tetragonal YSiO (space group P4/nmm, no. 129) was studied in DFT (PBEsol), where its volume equals 17.5 Å³ per atom.

orthorhombic Sc23InAl40O96 (scandium indium aluminum oxide) (space group C222, no. 21) was studied in DFT (r2SCAN), where its volume equals 9.9 Å³ per atom.

orthorhombic distrontium stannate (space group Pbam, no. 55) was studied in DFT (r2SCAN), where its volume equals 14.8 Å³ per atom.

trigonal Co6H (cobalt hydride) (space group P-31m, no. 162) was studied in DFT (r2SCAN), where its largest atomic moment equals 1.79 μB, its magnetisation equals 1.84 T, its size of the spin polarisation at Fermi level equals 65 % and its lead of parallel spins over the best other order equals 137 meV per magnetic atom.

Ca3GeN3 (space group R-3) was studied in DFT (r2SCAN), where its density equals 3.45 g/cm³, its energy above competing phases equals -2 meV/atom and its cohesive energy equals 4.48 eV/atom.

tetragonal MgGa2SiN4 (space group I-42m, no. 121) was studied in DFT (r2SCAN), where its volume equals 10.9 Å³ per atom.

Within RPA, on RPBE's structures, a (112) slab of tetragonal Rh4Zn3Sb (rhodium zinc antimonide) (space group I4/mmm, no. 139) (sites: 1) is found to have an adsorption energy of O in the RPA of 0.68 eV, an adsorption energy of CO in the RPA of -1.63 eV and an adsorption energy of O less that of CO in the RPA of 2.31 eV.

Within DFT (r2SCAN), hexagonal PtTi3N2 (platinum titanium nitride) (space group P6_3/mmc, no. 194) is found to have a magnetic moment of 0.00 μB per atom.

A (101) slab of monoclinic CaPt3Si2 (calcium platinum silicide) (space group C2/m, no. 12) was studied in DFT (r2SCAN), where its surface energy equals 1.29 J/m².

Within DFT (r2SCAN), a (010) slab of wurtz-stannite Ag2CdSiS4 is found to have a surface energy of 0.22 J/m².

orthorhombic Ta2Rh5Ge (tantalum rhodium germanide) (space group Pbam, no. 55) was studied in revTPSS, where its volume equals 14.4 Å³ per atom.

K2ThO3 (space group C2/c) was studied in hybrid DFT (HSE06), where its theoretical least direct gap equals 5.26 eV.

Within RPBE, a (10-10) slab of hexagonal osmium monoboride is found to have an adsorption energy of whole N2 in RPBE of -0.64 eV.

monoclinic Ga2Si2O7 (space group P2_1/c, no. 14) was studied in DFT (r2SCAN), where its density equals 4.24 g/cm³, its energy above competing phases equals 32 meV/atom and its cohesive energy equals 5.74 eV/atom.

Within DFT (r2SCAN), triclinic Ba2Zr3WF20 (barium zirconium tungsten fluoride) (space group P1, no. 1) (remark: the magnetic order is undecided) is found to have a magnetic moment of 0.08 μB per atom.

Sn5Se7 (space group P21/m) was studied in DFT (r2SCAN), where its formation energy equals -0.42 eV per atom.

Within r2SCAN+rVV10, with faces that a learned potential relaxed and DFT didn't, orthorhombic bismuth metasilicate (space group Cmc2_1, no. 36) is found to have a formation energy of a 5 nm particle, from slabs that a learned potential relaxed and DFT didn't of -1.937 eV per atom.

Within r2SCAN+rVV10, tetragonal hafnium germanate (space group I4_1/a, no. 88) is found to have a density of 8.50 g/cm³, an energy above competing phases of -21 meV/atom and a cohesive energy of 6.59 eV/atom.

Within the study of a defect (r2SCAN, against HSE06's band edges), Co_i in orthorhombic Ca5Ga6O14 (calcium gallium oxide) (space group Cmc2_1, no. 36) is found to have a defect's formation energy in mid-gap, under the growth that favours it of 1.51 eV and an interstitial's formation energy in mid-gap, from its element of 1.51 eV.

Within hybrid DFT (HSE06), AgAuS2 (space group C2/m) is found to have a theoretical band gap of 0.16 eV.

Ti7O13 (space group P-1) was studied in r2SCAN+U, where its shear modulus equals 93 GPa and its Young's modulus equals 242 GPa.

Within r2SCAN+rVV10, trigonal Dy3InSe2 (dysprosium indium selenide) (space group P-3m1, no. 164) is found to have a shear modulus of 37 GPa and a Young's modulus of 95 GPa.

Within DFT (r2SCAN), neutral V_Y in tetragonal Y5GaSe4 (yttrium gallium selenide) (space group I4/m, no. 87) (Y-rich) is found to have a formation energy of 2.00 eV.

tetragonal Cu16Cd7ZnO32 (copper cadmium zinc oxide) (space group I-4, no. 82) was studied in r2SCAN+U, where its volume equals 10.5 Å³ per atom.

Within HSE06+D3, ScInS3 (space group I41/amd) is found to have a theoretical least direct gap of 2.49 eV, a theoretical band gap with spin-orbit coupling of 2.46 eV, a density of 3.81 g/cm³ and an energy above competing phases of 37 meV/atom.

Within DFT (r2SCAN), orthorhombic Pr2WN4 (praseodymium tungsten nitride) (space group Fddd, no. 70) (remark: 4f moments left out) is found to have a magnetic moment of 0.00 μB per atom.

Within the study of doping limits (r2SCAN, against HSE06's band edges), tetragonal silver selenogallate (space group P-4m2, no. 115) is found to have a n-type doping limit below the conduction-band bottom of 0.09 eV and a p-type doping limit above the valence-band top of -0.31 eV.

Ag2CdSiTe2Se2 (space group P1) was studied in r2SCAN+rVV10, where its bulk modulus equals 35 GPa.

Within r2SCAN+rVV10, ZnBe2Te3 (space group Cc) is found to have a density of 5.34 g/cm³, an energy above competing phases of 9 meV/atom and a cohesive energy of 3.30 eV/atom.

Ni2Zn3Ge (space group Fd-3m) was studied in r2SCAN+rVV10, where its shear modulus equals 57 GPa and its Young's modulus equals 152 GPa.

A (10-10) slab of WC-type ZrSe (space group P-6m2, no. 187) (sites: 1) was studied in RPA, on RPBE's structures, where its adsorption energy of H in the RPA equals -1.03 eV.

orthorhombic Lu3Ir3Ga8 intermetallic (space group Immm, no. 71) was studied in DFT (r2SCAN), where its volume equals 17.4 Å³ per atom.